Calculated properties

Within HSE06, Hg2MgS4Zn (space group I-42m) is found to have a calculated smallest direct gap of 1.827 eV.
SrPdO3 (space group C2/m) was studied in PET-OMAD-S (machine-learned potential), where its mean atomic volume equals 13.4 A^3/atom.
Mg4O8SiTi (space group F-43m) was studied in HSE06+BSE, where its binding energy E_bind of the lowest momentum-direct exciton equals 1.847 eV, its energy of the lowest optically active exciton equals 4.758 eV and its RI at 589 nm (incl. excitons) equals 1.861.
BGa3P3Sb (space group P3m1) was studied in GGA-PBEsol, where its bulk modulus K equals 80 GPa.
Lu2N (space group R-3m) (on the lattice of Sc2N) was studied in GGA-PBEsol, where its (ρλ)_ab equals 9.660 10⁻¹⁶ Ω m² and its product of resistivity and electron mean free path along the c direction equals 25.82 10⁻¹⁶ Ω m².
Within r²SCAN, AlBGaP3 (space group P3m1) (at 16 GPa) is found to have a min. optical phonon freq. at Γ (imag. as negative) of 72.24 1/cm, a direction-averaged lattice contribution to the thermal conductivity at room temperature of 45.12 W m-1 K-1, a phonon thermal conductivity perpendicular to the c-axis at room temperature of 53.45 W m-1 K-1, a lattice thermal conductivity in the c direction at room temperature of 28.46 W m-1 K-1 and an isotopically pure lattice thermal conductivity κ_pure at room temperature, averaged over x, y and z of 46.78 W m-1 K-1.
β-cristobalite SiO2 (space group I-42d) (+3% uniaxial strain along [100]) was studied in r²SCAN, where its E_strained − E_unstrained equals 2.193 meV per atom and its σ_uniaxial (tensile > 0) equals 1.960 GPa.
Within EAM (force field), Ni2PdPt (space group P4/mmm) is found to have a bulk modulus K of 198 GPa.
Ca2MgO3 (space group Immm) (at 1.5 GPa) was studied in r²SCAN+D4, where its ε(0) equals 54.3.
Within r²SCAN, GeSi (space group Pmna) is found to have a mass per unit volume of 3.910 g/cm3, a mean NN distance of 2.382 Å, a lattice parameter a of 3.925 Å, a b lattice parameter of 7.852 Å, a c of 5.551 Å and an average bond length from Si to its 4 closest atoms of 2.378 Å.
Within r²SCAN, Cd2HgMgSe4 (space group P3m1) is found to have a min. optical phonon freq. at Γ (imag. as negative) of 21.90 1/cm, a direction-averaged lattice contribution to the thermal conductivity at room temperature of 2.147 W m-1 K-1, a phonon thermal conductivity perpendicular to the c-axis at room temperature of 2.605 W m-1 K-1, a lattice thermal conductivity in the c direction at room temperature of 1.230 W m-1 K-1 and an isotopically pure lattice thermal conductivity κ_pure at room temperature, averaged over x, y and z of 2.199 W m-1 K-1.
Within r²SCAN, Sr2FeO2Cl2 (space group I4/mmm) is found to have a min. optical phonon freq. at Γ (imag. as negative) of 88.93 1/cm.
Within GGA-PBEsol, AlLu (space group Pm-3m) is found to have a mean atomic volume of 20.9 A^3/atom.
Within GGA-PBEsol, Li2N2Si (space group I4/mmm) is found to have a calculated smallest direct gap of 1.632 eV.
Within GGA-PBEsol, CdMg2Se2Te2Zn (space group Pmm2) is found to have a mean atomic volume of 28.7 A^3/atom.
Within HSE12s+SOC, Al2NiRh (space group R3m) is found to have a mean atomic volume of 13.5 A^3/atom.